Task: estimate the r2SCAN+rVV10 result for a (110)-oriented surface of RbAt [Pm-3m].
Answer: semi-local DFT electron affinity (EA) 1.98 eV and ionisation energy I at the semilocal level 5.07 eV

Task: estimate the r2SCAN+rVV10 result for a (110)-oriented surface of RaTe [Pm-3m] (remark: about 0.4 eV less on a face of like energy).
Answer: semi-local DFT electron affinity (EA) 2.49 eV and ionisation energy I at the semilocal level 4.02 eV

Task: estimate the r2SCAN+rVV10 result for a (310)-oriented surface of FeRh2S4 [Fd-3m] (remark: a learned potential puts a cut that couldn't be used 0.10 J/m² lower).
Answer: semi-local DFT electron affinity (EA) 5.49 eV and ionisation energy I at the semilocal level 5.71 eV

Q: What does r2SCAN+U+rVV10 give for a (0001)-oriented surface of NiVTcO7 [P-3]?
A: The semi-local DFT electron affinity (EA) is 6.54 eV and the ionisation energy I at the semilocal level is 8.83 eV.